Q: What does DFT (r2SCAN) give for Ir8Sc7Na15O30 (001) (C2/m) (remark: may be polar)?
A: The surface energy is 1.25 J/m².

Task: estimate the r2SCAN+rVV10 result for a (0001) slab of tungsten diselenide (WSe2) (P63/mmc).
Answer: surface energy 0.20 J/m²

Q: What does DFT (r2SCAN) give for the (11-22) surface of GaRe2O6 (P-31m)?
A: The surface energy is 0.84 J/m².

Q: What does r2SCAN+rVV10 give for Be2ZnS3 (310) (Cmc21)?
A: The surface energy is 0.73 J/m².

Task: estimate the r2SCAN+rVV10 result for Ag2Cs3H4Br4F5 (201) (P-42m) (remark: perhaps lowered by a distortion).
Answer: surface energy 0.27 J/m²

Task: estimate the r2SCAN+rVV10 result for a (01-18) slab of germanium(IV) sulfide (GeS2) (R-3m).
Answer: surface energy 0.24 J/m²

Task: estimate the DFT (r2SCAN) result for Ta2Ge2C (0001) (P-3m1).
Answer: surface energy 0.16 J/m²

Task: estimate the DFT (r2SCAN) result for the (130) surface of Hf3GaN (Cmcm).
Answer: surface energy 1.88 J/m²

Task: estimate the DFT (r2SCAN) result for GaCsSe2 (130) (C2/c).
Answer: surface energy 0.16 J/m²

Task: estimate the DFT (r2SCAN) result for ZrCuRbS3 (100) (P21/m).
Answer: surface energy 0.37 J/m²

Task: estimate the DFT (r2SCAN) result for Ni2TiSi2 (103) (I4/mmm).
Answer: surface energy 1.71 J/m²

Task: estimate the r2SCAN+rVV10 result for Bi17GdTe17Se18S (110) (Cm).
Answer: surface energy 0.36 J/m²

Q: What does r2SCAN+rVV10 give for the (10-12) surface of TbYSb2 (P-3m1)?
A: The surface energy is 1.11 J/m².

Task: estimate the DFT (r2SCAN) result for the (10-11) surface of Mn2FeN3 (P63/mmc).
Answer: surface energy 1.37 J/m²

Q: What does DFT (r2SCAN) give for the (10-10) surface of Al5C3N (P63mc)?
A: The surface energy is 1.63 J/m².

Q: What does DFT (r2SCAN) give for the (111) surface of RhPtGe2 (Pmn21)?
A: The surface energy is 1.58 J/m².

Q: What does DFT (r2SCAN) give for TaCaO3 (110) (Pnma) (remark: perhaps lowered by a distortion)?
A: The surface energy is 1.08 J/m².

Q: What does r2SCAN+rVV10 give for HfAgCsTe3 (110) (P21/m)?
A: The surface energy is 0.44 J/m².

Task: estimate the r2SCAN+rVV10 result for SnCa2Te3 (0001) (P-3m1) (another cut) (remark: may be polar).
Answer: surface energy 1.06 J/m²

Task: estimate the DFT (r2SCAN) result for AlFe3Ti3Sb3 (132) (Imm2) (no spin) (remark: may be polar).
Answer: surface energy 1.52 J/m²

Q: What does DFT (r2SCAN) give for the (100) surface of Re3Al2B (P4132) (remark: perhaps lowered by a distortion)?
A: The surface energy is 2.03 J/m².

Q: What does DFT (r2SCAN) give for CaLiB9 (100) (C2/m)?
A: The surface energy is 2.11 J/m².

Task: estimate the DFT (r2SCAN) result for a (100) slab of thorium pyrophosphate (ThP2O7) (P212121).
Answer: surface energy 0.76 J/m²

Q: What does DFT (r2SCAN) give for hexagonal lanthanum(III) oxide (0001) (P-3m1)?
A: The surface energy is 0.80 J/m².

Task: estimate the DFT (r2SCAN) result for Cr2AgSe4 (0001) (R-3m).
Answer: surface energy 0.35 J/m²

Task: estimate the r2SCAN+rVV10 result for TaHfSc2KN5 (0001) (R3m).
Answer: surface energy 0.86 J/m²

Task: estimate the r2SCAN+rVV10 result for AlZn2LaSi (112) (Imm2).
Answer: surface energy 1.14 J/m²

Task: estimate the DFT (r2SCAN) result for WAl2O6 (0001) (P-31m) (remark: may be polar).
Answer: surface energy 5.79 J/m²

Task: estimate the DFT (r2SCAN) result for Ga7YLa8O24 (01-12) (R-3).
Answer: surface energy 1.14 J/m²

Task: estimate the DFT (r2SCAN) result for BeZnTe2 (331) (Cmmm).
Answer: surface energy 0.27 J/m²

Q: What does DFT (r2SCAN) give for the (010) surface of LiMg2Hf2TaN6 (Fddd)?
A: The surface energy is 1.39 J/m².

Task: estimate the DFT (r2SCAN) result for the (11-1) surface of LiRhSi2O6 (C2/c).
Answer: surface energy 1.57 J/m²